Calculated properties

| Formula | Space group | Method | Result | measured |
|---|---|---|---|---|
| Li₂FeNiH₆ | Fm3̄m | r²SCAN | mass density 3.23 g cm⁻³; decomposition energy (negative if stable) 112 meV/atom; cohesive energy Ec 2.79 eV per atom; electronic DOS g(EF) 0.15 per eV per atom | - |
| TiTcRuSb | F4̄3m | r2SCAN+rVV10 | mass density 9.51 g cm⁻³; decomposition energy (negative if stable) 583 meV/atom; cohesive energy Ec 5.21 eV per atom; electronic DOS g(EF) 0.91 per eV per atom | - |
| CaRu₂Al₂B | P4/mmm | r²SCAN | mass density 5.25 g cm⁻³; decomposition energy (negative if stable) 23 meV/atom; electronic DOS g(EF) 0.36 per eV per atom | - |
| HgGaF₄ | P1̄ | r²SCAN | mass density 6.28 g cm⁻³; cohesive energy Ec 3.49 eV per atom | - |
| CuNiCo₂O₄ | P2/m | r2SCAN+U | mass density 6.59 g cm⁻³; decomposition energy (negative if stable) 48 meV/atom | - |
| HoZn₃ | Pnma | r²SCAN | mass density 8.47 g cm⁻³; decomposition energy (negative if stable) -8 meV/atom; electronic DOS g(EF) 0.42 per eV per atom | - |
| Sm3GaN | Pm-3m | r²SCAN | mass density 7.67 g cm⁻³; decomposition energy (negative if stable) -32 meV/atom; electronic DOS g(EF) 0.34 per eV per atom | - |
| AuNbO₂Br₄ | P4₂/mmc | r2SCAN+rVV10 | mass density 3.90 g cm⁻³; cohesive energy Ec 3.70 eV per atom; electronic DOS g(EF) 0.407 per eV per atom | - |
| BaSe2 | C2/c | r2SCAN+rVV10 | mass density 4.96 g cm⁻³; decomposition energy (negative if stable) 11 meV/atom; cohesive energy Ec 4.18 eV per atom | density 4.94 g/cm³ (ThC2 type, X-ray diffraction) |
| CaMgPd₂H₆ | Fm3̄m | GGA-PBEsol | mass density 4.98 g cm⁻³; electronic DOS g(EF) 0.11 per eV per atom | - |
| KLiSiF₆ | P312 | r2SCAN+rVV10 | mass density 2.62 g cm⁻³; decomposition energy (negative if stable) 21 meV/atom; cohesive energy Ec 4.83 eV per atom | - |
| KMgC₃Sb | P3̄m1 | r2SCAN+rVV10 | mass density 3.18 g cm⁻³; decomposition energy (negative if stable) 119 meV/atom; cohesive energy Ec 5.03 eV per atom; electronic DOS g(EF) 0.27 per eV per atom | - |
| KZn(SO₄)Cl | P1̄ | r²SCAN | mass density 2.44 g cm⁻³; decomposition energy (negative if stable) 19 meV/atom; cohesive energy Ec 3.99 eV per atom | - |
| Th2AsN2 | P-3m1 | r2SCAN+rVV10 | mass density 9.16 g cm⁻³; decomposition energy (negative if stable) 47 meV/atom; cohesive energy Ec 6.80 eV per atom; electronic DOS g(EF) 0.54 per eV per atom | - |
| LiTlO₂ | R3̄m | r²SCAN | mass density 8.49 g cm⁻³; cohesive energy Ec 3.57 eV per atom | - |
| YNbB₄ | Pbam | r²SCAN | mass density 5.65 g cm⁻³; decomposition energy (negative if stable) 118 meV/atom; cohesive energy Ec 6.56 eV per atom; electronic DOS g(EF) 0.14 per eV per atom | - |